Calculated properties

| Crystal | Symmetry | System | Functional | Remark | Result |
|---|---|---|---|---|---|
| pristine Ru(0001) | - | reaction [CH3O3S]* + Ru(tmm)(CO)3 → [CH3O3S]Ru(tmm)(CO)2* + CO (Ru(tmm)(CO)3 = tricarbonyl(trimethylenemethane)ruthenium) at a full inhibitor layer of methanesulfonic acid (bound by MeSO3H → CH3SO3* + ½ H2; 5.7 per nm²), in-plane cell area 1.57 nm² | r2SCAN+rVV10 | not checked against measurements; an unconfirmed saddle | ΔE‡ relative to the separated reactants 1.20 eV; energy barrier with respect to the adsorbed state 1.61 eV |
| aqueous cleavage of the Si-Si bond of SiH3-SiH3 (a cluster model of silicon) by HF2⁻ with NH4⁺ | - | 3 more waters included explicitly, 1 mol dm⁻³ etchant with its components already associated, proceeds associatively | ωB97M-V/SMD//B3LYP-D4 | this method missed its lab check; the change with temperature is unreliable | largest free energy barrier at 80 °C measured from the reactants or any preceding minimum 110.4 kJ mol⁻¹; log10 of the Eyring rate constant per bond (s⁻¹) at 80 °C and 1 M preassociated etchant -3.5 |
| bare Mo(110) | - | surface Mo atom (bonded to H and 10 Mo; level with the adsorbate-free surface's top heavy atom; one of 6 alike) beside reacted AsH3 (split into As (on Mo) and 3 × H (on Mo)), coverage 0.89 per nm² | PBEsol ΔSCF on r2SCAN+rVV10 geometries | its lab check passed, but had no case like this; other products may be lower | binding energy of the Mo 3d5/2 photoemission line (zero at the Fermi level, calibrated using one measured line) 227.71 eV; XPS chemical shift of Mo 3d5/2 from the substrate component -0.19 eV |
| amorphous HfO2 on amorphous InGaZnO4 | - | mean line of the regular In atoms inside the amorphous InGaZnO4 in a stack | PBEsol ΔSCF on HSE06 geometries | one small model of the interface | In 3d XPS chemical shift relative to the free InCl<sub>3</sub> molecule (solid referred to the valence band edge of amorphous InGaZnO<sub>4</sub>, molecule to the vacuum level) -10.25 eV |
| Al(CH<sub>3</sub>CH(CH<sub>3</sub>)O)(CH<sub>3</sub>) bound to the Al termination of γ-TiAl(110) | - | - | optB88-vdW//rev-vdW-DF2 | the same calculation in rev-vdW-DF2 missed its lab check | reaction energy to form it from solid aluminum and gaseous CH<sub>4</sub>, H<sub>2</sub>O and H<sub>2</sub> -0.09 eV |
| elementary step SiH<sub>2</sub>F<sub>2</sub>* + * → SiHF<sub>2</sub>* + H* on CoSi<sub>2</sub>(111) with Si termination | - | - | rev-vdW-DF2 | not checked against measurements | reaction energy at infinite separation of the adsorbed species -0.98 eV |
| surface obtained by adsorbing 0.8 HBr per nm² on bare a-HfO<sub>2</sub> | - | 1.20 nm² slab cell | r2SCAN+rVV10 | one patch of a glass that a learned potential made | valence-band maximum (VBM) of the upper half-slab on the absolute vacuum scale -6.99 eV; conduction band minimum of the slab's upper half relative to vacuum -2.81 eV |
| Si dangling bond (back-bonded to two Ge and one O) near the HfO<sub>2</sub>/SiO<sub>2</sub>/Si<sub>0.75</sub>Ge<sub>0.25</sub>(001) interface with Si<sub>0.75</sub>Ge<sub>0.25</sub> strained to Si | - | 0.4 Å into the Si0.75Ge0.25 from interface 4, the lower (001) face of Si0.75Ge0.25 against SiO2, total charge 0, reaction: Si-H → bare Si + H on a nearby anion | RPBE + transition-state theory with a kT/h prefactor | one path at one site in one model; no saddle lies above both ends; the same calculation in HSE06 missed its lab check | decadic logarithm of the forward rate constant in 1/s, corrected for zero-point energy, at 125 °C -15.7; decadic logarithm of the forward rate constant in 1/s, corrected for zero-point energy, at 400 °C -3.8 |
| gas-phase dissociation SnMe(NH2)⁺ → SnMe + NH2⁺ | - | - | ωB97M-V//ωB97X-D3(BJ) | not checked against measurements | dissociation energy (T = 0 K) 6.33 eV |
| amorphous In-Ga-Zn oxide (In:Ga:Zn = 1:3:2) | - | O atom (bonded to 1 In, 1 Ga and 1 Zn; 3.26 Å from the defect) at interstitial H (charge -1; as H on metal; nearest metals Zn at 1.7 Å, Zn at 2.1 Å, Ga at 2.5 Å, In at 3.2 Å and Zn at 3.4 Å) | DFT-r2SCAN | not checked against measurements; a learned potential made the glass; usually not the lowest form at this charge; without the cell's charged background, about 0.2 eV higher per unit of positive charge; with the core hole its sign may differ | O 1s binding energy shift in the initial-state approximation, relative to the O mean in the pristine film -0.13 eV; initial-state oxygen 1s core-electron binding energy minus that of the same atom without the defect 0.01 eV |
| amorphous Al<sub>2</sub>O<sub>3</sub> with 7.2 OH/nm² | - | reaction SiMe2(C2H4CF3)(NMe2) → SiMe2(C2H4CF3)* + NMe2* (SiMe2(C2H4CF3)(NMe2) = (dimethylamino)dimethyl(3,3,3-trifluoropropyl)silane), supercell area 1.11 nm², p<sub>gas</sub> = 10 Pa | transition-state theory on rev-vdW-DF2//r2SCAN+rVV10 | this method missed its lab check on sticking probabilities; crowded by its periodic images; one patch of a glass that a learned potential made; other bonds change too; the product can fall back, so it assumes a further step that takes 1 s; the slab has a lower form; with estimated vibrations | log10 of the site-normalised net rate (s⁻¹) at 150 °C, parallel reactions not considered -22.4; log10 of the site-normalised net rate (s⁻¹) at 250 °C, parallel reactions not considered -21.6; log10 of the site-normalised net rate (s⁻¹) at 350 °C, parallel reactions not considered -21.2; log10 of the site-normalised net rate (s⁻¹) at 450 °C, parallel reactions not considered -20.8 |
| gas-phase dissociation GaH2Me⁺ → GaHMe + H⁺ | - | - | ωB97M-V//ωB97X-D3(BJ) | not checked against measurements | dissociation energy (T = 0 K) 7.55 eV |
| the gas-phase dissociative electron attachment e⁻ + CuCl(NCMe) → Cu(NCMe) + Cl⁻ | - | NCMe: acetonitrile | PBE0-D3(BJ)//ωB97X-D3(BJ) | not checked against measurements | thermochemical onset at 0 K 1.52 eV |
| reaction TiCpCl2* → TiCl2* + (Cp)* on Si-terminated C49-TiSi2(021) (axes a < c < b) | - | - | RPBE//rev-vdW-DF2 | the surface itself rearranges; a much lower path may exist; DFT didn't follow the whole path | intrinsic activation energy of the surface step, from the adsorbed reactant 1.49 eV |
| intermediate in the aqueous cleavage of the Si-H bond of Si(OH)-H on an edge of a ten-atom cage cut from silicon and capped with H, as on a (100) face (a cluster model of silicon) by HF | - | 3 further explicit waters, etchant at 1 mol/L, associative path; at this point: adduct | B3LYP-D4/C-PCM | - | d(Si–H) for the bond to the leaving group 1.494 Å; new Si–F bond length 1.845 Å; angle between the newly bound group and the leaving group at the reaction center 87 degrees |
| fragmentation of gas-phase SnH(NH<sub>2</sub>)⁺ to NH<sub>2</sub>⁺ and neutral SnH | - | - | ωB97M-V//ωB97X-D3(BJ) | not checked against measurements | dissociation energy (T = 0 K) 5.79 eV |
| cobalt monosilicide (CoSi) | P2<sub>1</sub>3 | unsupported nanowire of diameter 0.42 nm with its axis along [111], made, 10-atom Co<sub>5</sub>Si<sub>5</sub> repeat unit, axial transport at 300 K | DFT-r2SCAN | not checked against measurements; partly reconstructed from the ideal cut; a lower magnetic state may have been missed; magnetic here, unlike the bulk, perhaps spuriously | ballistic Landauer conductance 0.745 G₀; area-specific ballistic conductance G<sub>bal</sub>/A 0.416 ×10¹⁵ S/m²; ballistic conductance per unit area normalised by its bulk value 6.18; fraction of bulk conductivity at the same constant scattering time 9.96; majority-spin fraction of the ballistic conductance 100 % |
| Si(100)-(2×1):F with one F per dimer atom | - | etch step (*Ge)(*Si)(*SiF)SiF + HF(g) → (*Si)(*SiF)SiF2 + *GeH (HF breaking the Si-Ge back bond; Ge in place of one of the site's Si neighbours), A<sub>cell</sub> = 1.18 nm² | transition-state theory on HSE06-D3(BJ)//r2SCAN+rVV10 | r2SCAN+rVV10 missed its lab check on barriers | log10 of the forward rate per vacant site (s⁻¹) from the gas at a reactant partial pressure of 1 Torr and 25 °C -17.7; log10 of the forward rate per vacant site (s⁻¹) from the gas at a reactant partial pressure of 1 Torr and 250 °C -8.9; log10 of the forward rate per vacant site (s⁻¹) from the gas at a reactant partial pressure of 1 Torr and 600 °C -4.0; log₁₀ of the surface reaction rate constant k (s⁻¹) from the adsorbed state at 25 °C -12.9; log₁₀ of the surface reaction rate constant k (s⁻¹) from the adsorbed state at 250 °C -2.2; log₁₀ of the surface reaction rate constant k (s⁻¹) from the adsorbed state at 600 °C 3.5 |
| pristine W(110) | - | bis(tert-butylimido)bis(dimethylamido)molybdenum adsorbed on a full inhibitor layer of butanal (bound by butanal → C4H7O* + ½ H2; 4.0 per nm²), supercell area 1.48 nm², p<sub>gas</sub> = 10 Pa | transition-state theory on r2SCAN+rVV10 | not checked against measurements; with estimated vibrations | common logarithm of the fraction of sites occupied by the intact molecule at equilibrium at 250 °C, disregarding reactions -9.7 |
| a-InGaZnO<sub>4</sub> | - | In atom (bonded to 4 O; to 5 O without the defect; 2.78 Å from the defect) at an O vacancy holding one H (charge +1; as H on metal; the missing O was bonded to 2 In, 1 Ga and 1 Zn; nearest metals In at 2.0 Å, Zn at 2.1 Å, Ga at 2.2 Å, In at 2.8 Å and Zn at 3.2 Å) | HSE06 on r2SCAN geometries | such values missed their lab check, which had only other elements; a learned potential made the glass; the sign means little, as η is near 1 | QCC C_Q for In-115 250 MHz |
| electron-induced dipolar dissociation of gaseous TeO<sub>2</sub>Cl into O⁻ and TeOCl⁺ | - | - | PBE0-D3(BJ)//ωB97X-D3(BJ) | not checked against measurements | thermochemical onset at 0 K 10.18 eV |
| AlH<sub>2</sub>I* → AlH<sub>2</sub>* + I* on Al/Co-terminated CoAl(110) | - | - | harmonic transition-state theory on rev-vdW-DF2 | this method missed its lab check on barriers; the saddle is mainly another motion than the bond's breaking | 200 °C forward rate constant, log10(k/s⁻¹) 2.5; 300 °C forward rate constant, log10(k/s⁻¹) 4.2; 400 °C forward rate constant, log10(k/s⁻¹) 5.3; log₁₀(k_−1/s⁻¹), reverse step, per site with θ = 1 for each reacting adsorbate, T = 300 °C 3.2; log10 of the reactive sticking coefficient at 300 °C 0.0 |
| Ni substituting for Mo in free-standing monolayer 2H-MoTe<sub>2</sub> | - | - | DFT-HSE06 | such values missed their lab check | ε(2+/+) − E<sub>v</sub> -0.42 eV; E<sub>c</sub> − ε(2+/+) 1.98 eV; ε(+2/+1) vs. vacuum -5.63 eV; ε(+/0) − E<sub>v</sub> 0.33 eV; E<sub>c</sub> − ε(+/0) 1.24 eV; ε(+1/0) vs. vacuum -4.89 eV |
| amorphous In-Ga oxide (In:Ga = 1:2) | - | Ga atom (neighbours O at 1.89, 1.95, 1.98, 2.03 and 2.05 Å; nearest metal Ga at 3.02 Å; 1.79 Å from the defect) at an O vacancy (charge +1; the missing O was bonded to 1 In and 3 Ga; nearest metals Ga at 1.8 Å, Ga at 1.8 Å, Ga at 2.3 Å, In at 2.8 Å and Ga at 3.1 Å) | HSE06 on r2SCAN geometries | not checked against measurements; a learned potential made the glass; this method's Ga and In couplings were 30 to 70% too small in two measured radicals; the isotropic part lacks core polarization; this form is never the stable one in HSE06 | a<sub>iso</sub> for ⁶⁹Ga 344 MHz; principal value of A(⁶⁹Ga) with the smallest magnitude 325 MHz; ⁶⁹Ga hyperfine coupling A<sub>yy</sub> (intermediate-magnitude principal value) 325 MHz; principal ⁶⁹Ga hyperfine coupling constant of largest magnitude 381 MHz |